Computed values

Compound  Space group  Case  Method  Remark  Specific surface energy [J m-2]  experimental value
SrAl2ThO6  P4/mmm  (111) surface  DFT (r2SCAN)  may be polar  4.50  -
tetragonal ordered Hf0.5Zr0.5O2(101)  P-4m2  -  DFT (r2SCAN)  -  1.31  -
MgO  Fm-3m  (100) surface  DFT (r2SCAN)  -  1.09  surface energy 1.2 J/m² (NaCl structure, (100) face, cleavage)
rhombohedral SrSnTe2(10-17)  R-3m  -  r2SCAN+rVV10  -  0.39  -
orthorhombic Tb2S3(101)  Pnma  -  DFT (r2SCAN)  -  0.65  -
monoclinic Ge2NbOF7(100)  P21  -  r2SCAN+rVV10  -  0.27  -
rhombohedral TeF6(10-14)  R-3  -  r2SCAN+rVV10  -  0.12  -
hexagonal ScRhTe(11-22)  P63mc  -  DFT (r2SCAN)  -  0.87  -